Computed values

| formula | system | functional | remark | conduction-band shift ΔE_c relative to the undoped crystal, aligned at the host cores [eV] | Bloch character retained by the conduction band edge [%] | Mg character of the CBM [%] | spin splitting at the bottom of the conduction band (E_minority − E_majority) [eV] |
|---|---|---|---|---|---|---|---|
| hexagonal SiC (4H, P6₃mc) with 1.3×10²¹ Mg atoms/cm³ occupying 2.78% of the Si positions | periodic supercell, dopant charge state q = 0, k site next to 4 C, undoped r2SCAN cell parameters, site point group 3m, SOC not included | LAK on r²SCAN geometries | not checked against measurements; another form is close in energy, and other methods may prefer it | 0.058 | 98 | 0.5 | -0.001 |